Simulation summary

* BaU2Te4 in Cmcm: PBE formation energy per atom -0.93 eV/atom
* Li5NBr2 in Immm: r²SCAN bulk modulus B0 28 GPa
* Mn3TeCl4 in R-3m: r2SCAN+U+rVV10 theoretical density 3.82 g/cc, energy relative to the most stable decomposition products 57 meV per atom
* (CH5N)(C2N2S4) in P1: r2SCAN+D4 average volume per atom 15.2 Å³/atom
* Mn3Ni3SbAs2 in P-62m: r²SCAN theoretical density 7.70 g/cc, energy relative to the most stable decomposition products 88 meV per atom, cohesive energy Ec 3.86 eV/atom, Fermi-level density of states 0.35 per eV per atom
* CsNbBr3 in P6_3/mmc: r²SCAN largest site-resolved magnetic moment 1.71 Bohr magnetons, μ_0M_s 0.00 T, energy change from FM to the most stable non-FM ordering -182 meV per magnetic atom
* NaH in Fm-3m: diffusion Monte Carlo on cohesion (with LDA's fixed nodes) diffusion Monte Carlo cohesive energy 2.02 eV/atom; vs observed: cohesive energy 1.98 eV per atom
* Na3GaTeO6 in C2: r²SCAN average volume per atom 11.6 Å³/atom
* diyttrium tritelluride (Y2Te3) in Cmcm: r²SCAN magnetic moment 0.00 Bohr magnetons per atom
* Li8MgGe in C2/c, spin-unpolarized: PBE theoretical density 1.42 g/cc, cohesive energy Ec 1.96 eV/atom, Fermi-level density of states 0.31 per eV per atom
* GaAl(BO3)2 in C2: HSE06 theoretical Eg^dir 7.02 eV
* NiFe5O8 in Cm: r2SCAN+U formation energy per atom -1.56 eV/atom